DFT results

When gaseous [BeH2]2 is calculated with PBE0-D3(BJ), the shortest Be-H distance (centre to ligand) is 1.335 Å, the longest Be-H distance (centre to ligand) is 1.480 Å, the intrinsic atomic orbital charge on the central Be is 1.30 e, the Bader charge on the central Be is 1.66 e and the distance between the two central atoms is 2.007 Å.